DFT results

Q: What does GGA-PBEsol give for Bi substituting for Ir (site 2 of 2) in FeIr3 [P4/mmm] (1 in 24)?
A: The substitution energy is 2.26 eV.